Calculated properties

| Crystal | Symmetry | Case | Method | Remark | Result | experiment |
|---|---|---|---|---|---|---|
| BaSrSn2N4 | I-4, tetragonal | +1% uniaxial strain along [110] | HSE06 | - | theoretical direct band gap 2.260 eV | - |
| B3 AlP | - | -2.4% biaxial strain in the (111) plane, other dimensions held | r2SCAN | - | theoretical direct band gap 3.970 eV | unstrained AlP (cubic, F-43m): smallest direct gap 3.6 eV (4.2 K, at Γ point) |
| β-Al2TiO5 | Cmcm, orthorhombic | -2.4% uniaxial strain along [010] | r2SCAN | - | theoretical direct band gap 3.687 eV | - |
| CdBeSSe | P3m1 | - | HSE06 | - | theoretical direct band gap 2.741 eV | - |
| MgZn5S3Se3 | P3m1, trigonal | +1.2% biaxial strain in the (0001) plane | DD-RSH-CAM | - | theoretical direct band gap 3.400 eV | - |
| AcScTeO6 | P312 | -2% uniaxial strain along [0001] | r2SCANh | - | theoretical direct band gap 4.622 eV; strain energy E_s 2.136 meV/atom; applied uniaxial stress (σ > 0 for tension) -2.306 GPa | - |
| Al2Ga2SbAs3 | Pmm2, orthorhombic | - | r2SCAN-L | - | theoretical direct band gap 0.866 eV | - |
| ordered Ca0.25Sr0.75S | P4/mmm, tetragonal | +1.5% biaxial strain in the (100) plane | HSE06 | - | theoretical direct band gap 3.426 eV | - |
| K3TaO8 | I-42m, tetragonal | - | PBE0@PBE | - | theoretical direct band gap 6.551 eV | - |
| Rb2Na2ThO4 | C2/m, monoclinic | - | mBEEF | - | theoretical direct band gap 2.454 eV | - |
| Si | C2/m | +1% uniaxial strain along [100] | HSE12s | - | theoretical direct band gap 1.100 eV | unstrained Si (diamond, Fd-3m): smallest direct gap 3.35 eV (0 K, at zone centre) |
| 3R-WS2 | - | -1.2% uniaxial strain along [1-100] | GFN1-xTB (tight binding) | doubtful: it relaxed to a cell whose proportions differ from the given one's by over 8% | theoretical direct band gap 2.115 eV | unstrained WS2 (3R, R3m): smallest direct gap 2.06 eV (77 K, A exciton transition energy, exciton binding not added) |
| SrPtO3 | Cmcm | - | LDA | - | theoretical direct band gap 0.947 eV | - |
| H4ZnO2Br2 | C2/m, monoclinic | - | HSE06 | - | theoretical direct band gap 4.663 eV | - |
| RaS2 | C2/c, monoclinic | -0.8% biaxial strain in the (001) plane | HISS | - | theoretical direct band gap 3.393 eV; strain energy E_s 0.677 meV/atom; average in-plane stress (tensile positive) -0.426 GPa | - |
| Ag2SiS3 | Cc, monoclinic | -2% uniaxial strain along [010] | HISS | - | theoretical direct band gap 3.126 eV; strain energy E_s 1.639 meV/atom; applied uniaxial stress (σ > 0 for tension) -1.195 GPa | - |